Calculated properties

Crystal; Symmetry; Case; Method; ⟨d_NN⟩ [Å]; Geometric slab thickness excluding atomic radii [Å]; Closest atom–atom distance [Å]
RuTa11(001) surface; Immm; film thickness 13.7 Å; r2SCAN; 2.766; 11.48; 2.689